- Co8NiAg (P3m1): HSE E_f -0.06 eV atom⁻¹